Computed values

Task: estimate the MACE-MPA-0 (machine-learned potential) result for SnSi2Ge3 (space group Imm2, #44).
Answer: bulk modulus K 64 GPa

Q: What does DFT (PBE) give for WReTe4 (space group P-6m2)?
A: The net spin moment is 0.13 μ_B/atom.

Task: estimate the WC result for a 2D form of CdBi2S4.
Answer: theoretical band gap 1.02 eV

Task: estimate the DFT (PBE) result for BaAl2RuO6 (space group P21/m, #11).
Answer: net spin moment 0.22 μ_B/atom